DFT results

O vacancy near the interface of monoclinic HfO$_2$(001) on amorphous SiO$_2$, interface 2, depth 0.6 Å into a-SiO$_2$, CN(Hf) = 1, CN(Si) = 1 / DFT-r2SCAN (remark: one site in one model; shallow levels aren't counted) / lowest-energy charge state with the Fermi level at the valence-band maximum of monoclinic HfO$_2$ 2 e / stable charge state at E$_F$ = E$_{CBM}$ of monoclinic HfO$_2$ -1 e